Within HSE06, a Mn dopant on a Nb site (MnNb) (6-fold site) in Nb3Si2 [P4/mbm] (1 in 18) is found to have a mean density of states in a window of roughly ±0.4 eV centred on EF of 0.391 states/eV per atom, a spin polarization around the Fermi energy of -1.72 %, a total spin magnetic moment of the cell of 4.539 Bohr magnetons and a largest single-site spin moment (m_max) of 3.968 Bohr magnetons.